crystal & space group & functional & remark & bulk over shear modulus & longitudinal sound speed [km/s] & transverse sound speed [km/s] & mean sound speed [km/s] & Debye temperature [K] & minimum lattice thermal conductivity [W/(m K)] \\
\hline
ZrIrGa2 & Cmcm & r²SCAN & metallic, and in good metals electrons carry most of the heat & 2.49 & 4.84 & 2.48 & 2.78 & 324 & 0.84 \\
CeCuOTe & P2$_1$/m & r²SCAN & - & 2.39 & 3.95 & 2.04 & 2.29 & 251 & 0.61 \\